| Formula | Space group | System | Theory | Result |
|---|---|---|---|---|
| AgAl | Fd-3m | - | r2SCAN | D(E) averaged from about 0.4 eV below to about 0.4 eV above E_F 0.329 states/eV per atom |
| Sc2Ir2O7 | Fd-3m, #227 | vanadium-on-Ir substitution, substituted fraction x = 1/8 | HSE06 | D(E) averaged from about 0.4 eV below to about 0.4 eV above E_F 0.054 states/eV per atom; spin polarisation of the electronic states near the Fermi level -91.37 %; total magnetic moment per cell 4 μ_B; maximum local spin moment 0.584 μ_B |
| Nb2AlC MAX phase | P6_3/mmc, #194 | Mg-on-Al substitution, dopant: Mg, 25% | PBEsol | D(E) averaged from about 0.4 eV below to about 0.4 eV above E_F 0.431 states/eV per atom |
| Ta8CuN9 | R3m, #160 | two solute atoms far from each other | MS1 | D(E) averaged from about 0.4 eV below to about 0.4 eV above E_F 0.262 states/eV per atom |
| orthorhombic CaMoO3 | - | Sb-on-Ca substitution, dopant: Sb, 25% | rev-vdW-DF2+U | D(E) averaged from about 0.4 eV below to about 0.4 eV above E_F 0.191 states/eV per atom |
| TiMo2Al2 | P4/mbm | neutral B interstitial, 30-atom cell | r²SCAN+SOC | D(E) averaged from about 0.4 eV below to about 0.4 eV above E_F 0.447 states/eV per atom |
| Sc8P3S4O | R-3m, #166 | Se-on-P substitution, substituted fraction x = 1/6 | r2SCAN | D(E) averaged from about 0.4 eV below to about 0.4 eV above E_F 0.421 states/eV per atom |
| La2SeS | P4/mmm, #123 | Te-on-S substitution, substituted fraction x = 1/8 | PBEsol | D(E) averaged from about 0.4 eV below to about 0.4 eV above E_F 0.574 states/eV per atom |